r²SCAN+D3 gives Hg₃AsS₄Br (P6₃mc, no. 186) a formation energy of -0.29 eV/atom.

HSE06 gives A15 V3Ga (Pm-3n) (remark: in its own antiferromagnetic order) a net magnetic moment of 0.00 μB/atom.